Calculations on Al$_{5}$InN$_{8}$Y$_{2}$ in R$\bar{3}$m with PBEsol (remark: doubtful: the cell and its end members may not have kept one structure) yield an excess enthalpy over a mechanical mixture of R$\bar{3}$m YIn$_{3}$N$_{4}$ and R$\bar{3}$m YAl$_{3}$N$_{4}$ of 34.86 meV atom⁻¹.